Simulation summary

Within r2SCAN, CsF6KRe in P-31c, #163 is found to have a 2p orbital population per F atom (occupied states) of 5.6 and a normalized first moment of the occupied F 2p projected density of states about the VBM of -5.00 eV.

Within r2SCAN, AsGa2Ti6 in P-62m, #189 is found to have a 4s orbital population per As atom (occupied states) of 1.5, an occupied As 4s band centre relative to EF of -12.17 eV, a 4p orbital population per As atom (occupied states) of 3.9 and an occupied As 4p band centre relative to EF of -4.25 eV.

Ba2Au4GaSn3 in P-4m2 was studied in r2SCAN, where its 4p orbital population per Ga atom (occupied states) equals 2.3, its occupied Ga 4p band centre relative to EF equals -2.80 eV, its 5s orbital population per Sn atom (occupied states) equals 1.6, its occupied Sn 5s band centre relative to EF equals -7.33 eV, its 5p orbital population per Sn atom (occupied states) equals 3.2 and its occupied Sn 5p band centre relative to EF equals -2.78 eV.

Within r²SCAN+rVV10, Hg4CdS5 in P3m1 is found to have a 5d orbital population per Hg atom (occupied states) of 10, a normalized first moment of the occupied Hg 5d projected density of states about the VBM of -6.49 eV, a 4d orbital population per Cd atom (occupied states) of 10, a normalized first moment of the occupied Cd 4d projected density of states about the VBM of -8.09 eV, a 3p orbital population per S atom (occupied states) of 5.1 and a normalized first moment of the occupied S 3p projected density of states about the VBM of -2.71 eV.

Ba3Co(CN)3 in P63/m was studied in r2SCAN, where its 2p orbital population per N atom (occupied states) equals 4.0 and its normalized first moment of the occupied N 2p projected density of states about the VBM equals -5.13 eV.

Within r²SCAN+U, CoO6Sr2Y in I4/mmm, #139 is found to have a 4d orbital population per Y atom (occupied states) of 1.4, a normalized first moment of the occupied Y 4d projected density of states about the VBM of -2.80 eV, a 3d orbital population per Co atom (occupied states) of 6.7, a normalized first moment of the occupied Co 3d projected density of states about the VBM of -5.09 eV, a 2p orbital population per O atom (occupied states) of 5.0 and a normalized first moment of the occupied O 2p projected density of states about the VBM of -2.19 eV.

Within r2SCAN, CeSi2 in I41/amd, #141 is found to have a 5d orbital population per Ce atom (occupied states) of 2.4, an occupied Ce 5d band centre relative to EF of -2.84 eV, a 4f orbital population per Ce atom (occupied states) of 1.1, an occupied Ce 4f band centre relative to EF of -0.41 eV, a 3p orbital population per Si atom (occupied states) of 2.7 and an occupied Si 3p band centre relative to EF of -3.89 eV.

Ba5PdRh in C2/c, #15 was studied in r2SCAN, where its 5p orbital population per Ba atom (occupied states) equals 6.0, its occupied Ba 5p band centre relative to EF equals -14.20 eV, its 4d orbital population per Rh atom (occupied states) equals 9.1, its occupied Rh 4d band centre relative to EF equals -1.90 eV, its 4d orbital population per Pd atom (occupied states) equals 9.7 and its occupied Pd 4d band centre relative to EF equals -2.60 eV.